First-principles data

the (100) Hf$_2$NiZnN surface (space group No. 129) (13.6 Å thick film) was studied in DFT (PBEsol), where its vacuum work function equals 3.84 eV.
Sb substituting for Ta in Ba3Ta4O12 (space group Im-3m) (1 in 8) was studied in DFT (r2SCAN) (remark: doubtful), where its substitutional energy equals 5.29 eV.
A neutral Sb vacancy in KSb4F13 (space group I-4) (36-atom cell) was studied in hybrid DFT (HSE06), where its calculated largest E$_g$ near the Fermi energy equals 2.393 eV, its calculated gap between the highest occupied and lowest unoccupied levels equals 2.198 eV, its M$_{tot}$ per cell equals 1 Bohr magnetons and its largest on-site spin moment equals 0.174 Bohr magnetons.
Within DFT (r2SCAN), Co at the Rh position in Ca$_2$Rh$_3$Pt (space group No. 166) (substituted fraction x = 1/12) is found to have an a of 5.295 Å, a c-axis length of 13.20 Å, an avg. dopant–NN distance (6 neighbors) of 2.611 Å and a change in average atomic volume of -0.405 %.
TaNb$_2$Mo$_3$ (space group No. 38) was studied in DFT (r2SCAN), where its calculated E$_g$ equals 0.00 eV.
Within DFT-LDA, As substituting for P (next to 1 B) in InAlBP3 (space group P3m1) (1 in 27) is found to have a calculated gap between the highest occupied and lowest unoccupied levels of 0.168 eV and a calculated largest E$_g$ near the Fermi energy of 0.202 eV.
Within DFT (PBEsol), neutral antisite Al on the Ti sublattice (15-fold site) in Ti$_3$AlO (space group No. 63) (cell size N$_{atoms}$ = 30) is found to have an electronic DOS in a window of about ±0.4 eV centered on the Fermi energy of 0.603 states/eV per atom.
Cu2Ni3Sn2 (space group Cm) was studied in DFT (r2SCAN), where its separation of the closest pair of atoms equals 2.402 Å.
CoCu$_3$Al$_5$ (space group No. 119) was studied in PET-OMat-S (machine-learned potential) (remark: without LO-TO splitting), where its ω$_{max}$(Γ) equals 340 cm-1.
Within BEEF-vdW, a neutral Si vacancy (9-fold site) in HfMoSi$_4$ (space group No. 123) (24-atom cell, chemical potentials of the pure elements) (remark: doubtful: it includes the strain energy of another functional's geometry) is found to have a formation enthalpy of 2.05 eV.
Li at the Hg position in MgHgSe$_2$ (space group No. 11) (doped with 25% lithium) was studied in DFT (PBEsol), where its calculated largest E$_g$ near the Fermi energy equals 0.292 eV and its calculated gap between the highest occupied and lowest unoccupied levels equals 0.000 eV.
Ca$_4$Ag$_3$PdZn$_2$ (space group No. 5) was studied in PET-OMat-S (machine-learned potential), where its E$_{form}$ equals -0.40 eV per atom.